Calculated properties

* cubic BAs (F-43m), Be on B's site next to Si on B's site, charge 0, atom: Be with 4 As at 2.13 Å, part of the defect: r2SCAN ΔSCF (remark: such values missed their lab check, which had only other elements; one k-point can split like atoms by about 0.3 eV; functionals differ on Be's initial-state shifts) initial-state part of the Be 1s shift (relative to Be on B's site at charge -1) 0.50 eV, final-state (screening) part of the Be 1s shift (relative to Be on B's site at charge -1) 0.00 eV
* wurtzite GaN (P63mc), Be on Ga's site next to In on Ga's site, charge -1, atom: Be with 4 N at 1.78 to 1.85 Å, part of the defect: r2SCAN ΔSCF (remark: such values missed their lab check, which had only other elements; functionals differ on Be's initial-state shifts) initial-state part of the Be 1s shift (relative to Be on Ga's site at charge -1) -0.09 eV, final-state (screening) part of the Be 1s shift (relative to Be on Ga's site at charge -1) 0.01 eV